Computed values

[HSE06] tetragonal Ba4CuZn (P4/mmm): calculated bandgap = 0.00 eV
[r2SCAN] triclinic In4AlGa7P6As6 (P1): theoretical density = 4.786 g/cc, nearest-neighbor distance averaged over all atoms = 2.438 angstrom, unit-cell edge length a = 7.753 angstrom, length of lattice vector b = 7.753 angstrom, c-axis lattice parameter = 10.68 angstrom, Ga–neighbour distance averaged over the 4 closest atoms = 2.430 angstrom
[PBEsol] tetragonal Cs2PtHgBr6 (I4/mmm), neutral Br vacancy defect (next to 1 Pt), cell size N_atoms = 30 (remark: doubtful: the moment doesn't fit the electron count, so bands are partly filled on this k-mesh): calculated electronic gap between occupied and empty levels = 0.000 eV
[r2SCAN] triclinic SiO2 (P-1), Pt incorporated on the Si sublattice (site 1 of 2), site fraction 1/12 (remark: doubtful: two programs disagree under PBEsol): largest atomic spin magnetic moment = 0.951 μ_B
[r2SCAN] orthorhombic Sr3Pd (Cmcm), Ca incorporated on the Sr sublattice (14-fold site), site fraction 1/18: substitution energy = -0.01 eV
[HSE12] monoclinic ZrTi4Ir (C2/m), (010) face, thickness t = 9.0 Å: work function φ = 4.18 eV
[rev-vdW-DF2] rhombohedral Nb4Rh (R-3m): DOS near EF (about ±0.2 eV) = 0.865 states/eV per atom
[DD-r2SCANH] monoclinic ZnS (Cm), Co incorporated on the Zn sublattice (site 2 of 5), site fraction 1/15: calculated largest Eg near the Fermi energy = 3.794 eV, calculated electronic gap between occupied and empty levels = 3.794 eV, net magnetic moment of the simulation cell (spin only) = 3 μ_B, largest atomic spin magnetic moment = 2.617 μ_B; vs experiment: undoped ZnS (zinc blende, F-43m): band gap 3.68 eV (direct, bulk)